First-principles data

VOTe (space group Pmmn)
functional: r²SCAN+rVV10
net magnetization: 0.33 T
spin polarization at the Fermi level: 50 %

La14YMg (space group Amm2)
functional: r²SCAN
net magnetization: 0.009 T
spin polarization at the Fermi level: 2 %